Simulation summary

Crystal  Symmetry  System  Theory  Remark  Result
TaCu  P4/mmm  -  RPA@r2SCAN  doubtful: it includes the strain energy of another functional's geometry  relative energy E_rel vs. the CsCl-type polymorph -44.02 meV atom⁻¹
SrAu2GeS4  I222  -  AM05  doubtful: it includes the strain energy of another functional's geometry  formation energy -0.65 eV/atom
W3Pb  Pm-3n  (111) biaxial strain, ε = +0.5%  r2SCAN+rVV10  -  computed Eg 0.00 eV
Li2HgGeS3Se  Cc  -  revM06  -  computed Eg 4.05 eV
H4GeNBr3  R3  -  HSE06+D3  -  median ħω of optical transitions 7.533 eV
Mg2Pd6B  Fm-3m  +3% uniaxial strain along [110]  GGA-PBEsol  -  near-Fermi-level density of states (DOS, window half-width ≈ 0.2 eV) 0.373 states/eV per atom; E_strained − E_unstrained 5.852 meV atom⁻¹; tension-positive uniaxial stress 4.185 GPa
Mg2Zn2SSe3  P-421m  -  r²SCAN  -  absorption edge at α = 10 μm⁻¹ 3.818 eV; reflectance R at λ = 589 nm 17.42 %; index of refraction at 589 nm 2.433; extinction coefficient at 589 nm 0.000; index of refraction at 193 nm 2.279; extinction coefficient at 193 nm 1.873
TiAg3  P4/nmm  -  WC  -  near-Fermi-level density of states (DOS, window half-width ≈ 0.2 eV) 0.356 states/eV per atom
C6H8N2O2  P21/c  pressure: 4 GPa  HSE06+D3(BJ)  -  lowest Γ-point phonon frequency excluding acoustic modes (imaginary reported as negative) 71.21 cm^-1
Al13C2  R-3m  -  HISS  -  V/N 20.5 Å^3/atom
CaIn3  Pm-3m  keeping the CaPb3 lattice  GGA-PBEsol  doubtful  near-Fermi-level density of states (DOS, window half-width ≈ 0.2 eV) 0.576 states/eV per atom; ⟨vF⟩ 7.861 10⁵ m/s
C5H11NO2  P21/c  pressure: 6 GPa  LDA  doubtful  directionally averaged hole effective mass (harmonic mean) 3.137 m_0
InGa3Al4As8  C2  pressure: 3 GPa  HSE  -  computed smallest direct gap 1.782 eV; directionally averaged hole effective mass (harmonic mean) 0.215 m_0
LaTiAl2O6  P4/mmm  -  r2SCAN+SOC  -  net magnetic moment μ 0.10 μB per atom
NiSi  Pmmn  -  PBEsol+DMFT  -  maximum long-time d-shell magnetic moment in the paramagnetic phase 0.007 Bohr magnetons; largest instantaneous d-shell magnetic moment 0.968 Bohr magnetons; effective mass enhancement 1.113
CuGeAsSe  R3m  -  HSE  -  computed Eg 0.00 eV
Pb2CdSeTe2  I4/mmm  -  OFR2  -  near-Fermi-level density of states (DOS, window half-width ≈ 0.2 eV) 0.072 states/eV per atom
Ti3Mo2Ru5  P4/mmm  -  HSE  -  near-Fermi-level density of states (DOS, window half-width ≈ 0.2 eV) 0.535 states/eV per atom
Ni3Ga  I4/mmm  -  r²SCAN  -  V/N 11.1 Å^3/atom
Sc5RuAu4  P4/mmm  -  SCAN+rVV10  -  formation energy -1.02 eV/atom
HfTi2S6  P-31m  -  GW (G0W0@r2SCAN)  -  computed smallest direct gap 1.821 eV
NpSi3  P4/mmm  -  PBEsol+D3(BJ)  -  net magnetic moment μ 0.00 μB per atom
Mg4CdSnS6  P2/m  -  HSE  -  V/N 19.2 Å^3/atom
CrMn2Cl6  C2/m  -  r2SCAN+rVV10  -  directionally averaged hole effective mass (harmonic mean) 3.706 m_0; largest local magnetic moment (spin contribution) 4.527 Bohr magnetons
V2IrCo  R-3m  -  GGA-PBEsol  not the ground state  computed Eg 0.00 eV
CdPbAs2  Ama2  -  GGA-PBEsol  -  V/N 29.6 Å^3/atom
CdAl4P4S  R3m  -  HSE  -  computed Eg 2.48 eV
D023 MnPd3  I4/mmm  -  optB86b-vdW  not the ground state; doubtful: it includes the strain energy of another functional's geometry  formation energy -0.17 eV/atom
In8N3As4Sb  P3m1  -  r²SCAN  -  V/N 24.0 Å^3/atom
LiIrS2  P-3m1  -  HISS  -  computed smallest direct gap 3.079 eV; directionally averaged hole effective mass (harmonic mean) 0.848 m_0; GH 48.21 GPa; Hill Young's modulus EH 122.0 GPa; C11 229.7 GPa; C12 70.24 GPa
GdPtPO  P4/nmm  -  mBEEF  doubtful: it includes the strain energy of another functional's geometry  formation energy -1.96 eV/atom
BaAg2AlTe4  I-42m  -  GGA-PBEsol  -  V/N 30.4 Å^3/atom